First-principles data

When the tetragonal PrCuSb$_{2}$ (100) surface in P4/nmm, no. 129 (4.3 Å thick film) is calculated with GGA-PBEsol, the net spin moment is 0.60 μB/atom. We ran r²SCAN-L on ZrPtSe4 in C2/m and found that its computed width of the largest electronic gap close to E$_{F}$ is 0.528 eV and its computed ε(lowest unoccupied) − ε(highest occupied) is 0.528 eV. We ran r²SCAN+D3(BJ) on the Sb$_\text{Ta}$ defect (13-fold site) in tetragonal Ta$_{2}$Se in P4/nmm, no. 129 (x_Sb = 6.25%) and found that its lattice parameter along the a axis is 3.409 Å, its c-axis length is 9.900 Å, its doped-site bond distance d$_{avg}$, averaged over the 13 nearest neighbours is 3.043 Å and its atomic volume change ΔΩ/Ω$_{0}$ is 2.342 %. When HMgOF in Pmn21 is calculated with HSE (remark: doubtful), the m$_{h}$* (harmonic average over directions) is 1.653 m₀. We ran optB86b-vdW on the Au$_\text{i}^{0}$ defect in tetragonal Au$_{12}$AgZn$_{3}$ in P4/mmm, no. 123 (32-site supercell) (remark: doubtful) and found that its DOS near E$_{F}$ (about ±0.4 eV) is 0.273 states/eV per atom. When the orthorhombic TiCoAl (001) surface in Cmcm, no. 63 (10.0 Å thick film) is calculated with r²SCAN, the average nearest-neighbor distance ⟨d$_{NN}$⟩ is 2.388 Å, the slab thickness between the outermost nuclei is 8.213 Å and the shortest interatomic distance d$_{min}$ is 2.297 Å. When monoclinic Pt$_{2}$Pd$_{2}$Ni$_{5}$ in C2/m, no. 12 is calculated with AM05, the net spin moment is 0.56 μB/atom. We ran r²SCAN on the trigonal Al$_{4}$PAs$_{3}$ (11$\bar{2}$0) surface in P3m1, no. 156 (4.0 Å thick film) and found that its conduction band minimum below the vacuum level is 3.60 eV. When CsKI2O6 in Pm is calculated with SOGGA, the effective mass of electrons is 0.51 m₀. We ran GGA-PBEsol on Ba2YOsO6 in Fm-3m (remark: not the ground state) and found that its V/N is 14.4 Å³/atom. When the Pb$_\text{Sn}$ defect in tetragonal YRh$_{2}$Sn in P4/mmm, no. 123 (1 out of 8) is calculated with TM, the DOS near E$_{F}$ (about ±0.4 eV) is 0.596 states/eV per atom. When the v$_\text{Sn}^{0}$ defect in tetragonal Zr$_{2}$Ni$_{2}$Sn in P4$_{2}$/mnm, no. 136 (supercell size: 40 atoms, reference: pure elements) is calculated with HSE (remark: doubtful: it includes the strain energy of another functional's geometry), the E$_{f}$ is 3.77 eV. When the v$_\text{Sb}^{0}$ defect in hexagonal La$_{5}$Sb$_{3}$Br in P6$_{3}$/mcm, no. 193 (36-site supercell) is calculated with r²SCAN+SOC, the DOS near E$_{F}$ (about ±0.4 eV) is 0.812 states/eV per atom. We ran HSE on the v$_\text{S}^{0}$ defect (site 2 of 4) in triclinic K$_{2}$B$_{2}$S$_{7}$ in P$\bar{1}$, no. 2 (44-site supercell) and found that its computed width of the largest electronic gap close to E$_{F}$ is 3.482 eV and its computed ε(lowest unoccupied) − ε(highest occupied) is 3.482 eV. When monoclinic Nb$_{5}$CuO$_{6}$ in Cm, no. 8 (short dopant–dopant distance) is calculated with GGA-PBEsol, the shortest Cu···Cu pair distance d$_{min}$ is 2.644 Å. We ran WC on the orthorhombic KInSe (110) surface in Cmcm, no. 63 (11.8 Å thick film) and found that its IP is 3.91 eV. We ran r²SCAN+SOC on the In$_\text{Pd}$ defect (next to 3 Ga and 6 La) in hexagonal LaPdGa in P$\bar{6}$2m, no. 189 (x_In = 11.1%) and found that its DOS near E$_{F}$ (about ±0.4 eV) is 0.578 states/eV per atom. When monoclinic Nb$_{2}$AsP in Cm, no. 8 is calculated with PET-MAD-S 1.6 (machine-learned potential), the bulk modulus is 163 GPa. When tetragonal Mg$_{2}$Zr$_{2}$Zn in I4/mmm, no. 139 is calculated with HSE, the V/N is 20.7 Å³/atom. When the Si$_\text{i}^{0}$ defect in tetragonal CaPt$_{4}$Si$_{2}$ in P4$_{2}$/mnm, no. 136 (28-site supercell) is calculated with GGA-PBEsol, the DOS near E$_{F}$ (about ±0.4 eV) is 0.360 states/eV per atom. When Co substituting for Ni (site 4 of 4) in Pt2Ni12Si7 in P-6 (8.33% Co) is calculated with HSE (remark: doubtful: the cell isn't fully relaxed), the DOS near E$_{F}$ (about ±0.4 eV) is 0.202 states/eV per atom, the DOS spin polarization near E$_{F}$ is -6.07 %, the total spin moment per cell is 1.746 μ_B and the largest local magnetic moment (spin contribution) is 1.876 μ_B. We ran GGA-PBEsol on CrWNb₂C₂ in P4mm and found that its bulk modulus is 293 GPa. We ran WC on a thin (110)-oriented layer of Sr$_{2}$MgAu (thickness: approx. 8 Å, indexing: ordered cell, substitution: Cu for outermost Au) (remark: doubtful) and found that its DOS near E$_{F}$ (about ±0.2 eV) is 0.876 states/eV per atom. We ran DFT-LDA on a neutral Au vacancy (site 2 of 2) in Au2Ag in Pnma (24-atom cell, Au-rich) (remark: doubtful: it includes the strain energy of another functional's geometry) and found that its E$_{f}$ is 1.21 eV.